Calculated properties

Cd5Zn2S6Se in R3m, No. 160, neutral Cd vacancy (site 2 of 5), supercell size: 42 atoms, reference: pure elements by PBEsol (remark: doubtful) → formation energy 3.93 eV
RbC in Pnma, neutral H interstitial, 32-atom cell, Rb-rich by PBEsol → formation energy 0.93 eV
Ta3W5 in Im-3m, No. 229, neutral interstitial N, 32-atom host supercell, W-rich regime by PBEsol → formation energy -0.59 eV
SnPtS3Se in C2/m, neutral Pt-on-Sn antisite (next to 4 S and 2 Se), 48-atom cell, from the pure elements by PET-OMAD-S (machine-learned potential) → formation energy -0.08 eV
NbCoAl5 in P4/mmm, No. 123, neutral Nb vacancy, supercell size: 28 atoms, reference: pure elements by HSE06 (remark: doubtful: it includes the strain energy of another functional's geometry) → formation energy 0.53 eV
ScZrP2 in R-3m, neutral Sc vacancy, 52-atom cell, from the pure elements by optB88-vdW (remark: doubtful: it includes the strain energy of another functional's geometry) → formation energy 3.99 eV
NbRu5NiAl5 in I-4m2, No. 119, neutral interstitial N, supercell size: 24 atoms, reference: pure elements by vdW-DF-cx (remark: doubtful: it includes the strain energy of another functional's geometry) → formation energy 1.05 eV
LaAgCdP2 in P3m1, No. 156, neutral antisite P on the Cd sublattice, supercell size: 30 atoms, reference: pure elements by r2SCAN → formation energy 2.73 eV
Sb6STe8 in Cm, neutral Te vacancy (site 1 of 5), 30-atom cell, from the pure elements by rVV10 → formation energy 1.40 eV
Ba4IrCuZn2 in P-6m2, No. 187, neutral Cu vacancy, supercell size: 32 atoms, reference: pure elements by PBEsol → formation energy 0.57 eV
PbCd2Te3 in P1, neutral Pb vacancy (site 2 of 2), 36-atom cell, from the pure elements by PBEsol → formation energy 1.91 eV
LaZnHfAs3 in P21/m, No. 11, neutral Zn self-interstitial, supercell size: 24 atoms, reference: pure elements by OFR2 (remark: doubtful: it includes the strain energy of another functional's geometry) → formation energy 0.56 eV
Ti10NiSnSb4 in C2, neutral Ti-on-Sb antisite, 32-atom cell, from the pure elements by PBEsol → formation energy 2.20 eV
TlCdCrCl6 in P312, No. 149, neutral Cl self-interstitial, supercell size: 27 atoms, reference: pure elements by PBEsol (remark: doubtful: the cell, or its vacuum, may be too small for this result) → formation energy 0.54 eV
V12Ga3Sn in Pmmm, neutral V-on-Ga antisite (site 2 of 2), 32-atom cell, from the pure elements by HSE06 (remark: doubtful: it includes the strain energy of another functional's geometry) → formation energy 0.43 eV
TaNb2WP4 in Pmm2, No. 25, neutral Nb vacancy (site 1 of 2), supercell size: 32 atoms, reference: pure elements by PBEsol → formation energy 4.05 eV
Au3Ag2Bi3 in P63/mcm, No. 193, neutral antisite Au on the Ag sublattice, supercell size: 32 atoms, reference: pure elements by HSE06 (remark: doubtful: it includes the strain energy of another functional's geometry) → formation energy 0.10 eV
HfPtPd2 in P4/mmm, No. 123, neutral antisite Hf on the Pt sublattice, supercell size: 32 atoms, reference: pure elements by HSE06 (remark: doubtful: it includes the strain energy of another functional's geometry) → formation energy 3.28 eV
LuAg4 in C2/m, No. 12, neutral Lu vacancy, 30-atom host supercell, Ag-rich regime by BEEF-vdW (remark: doubtful: it includes the strain energy of another functional's geometry) → formation energy 0.79 eV
ScVF6 in Fm-3m, No. 225, neutral F vacancy, supercell size: 32 atoms, reference: pure elements by PBEsol → formation energy 5.23 eV
ordered WS0.25Te1.75 in P3m1, No. 156, neutral Te vacancy (site 7 of 7), supercell size: 36 atoms, reference: pure elements by rVV10 → formation energy 2.30 eV
SrAuZnSi2 in I-4m2, No. 119, neutral Au vacancy, supercell size: 25 atoms, reference: pure elements by LDA (remark: doubtful: it includes the strain energy of another functional's geometry) → formation energy 1.73 eV
MnCO3 in P2/c, No. 13, neutral C vacancy, supercell size: 40 atoms, reference: pure elements by HSE06 (remark: not the ground state; doubtful: it includes the strain energy of another functional's geometry) → formation energy 8.09 eV
KB2SbO6 in R-3, neutral Cu interstitial, 40-atom cell, from the pure elements by r2SCAN → formation energy 3.61 eV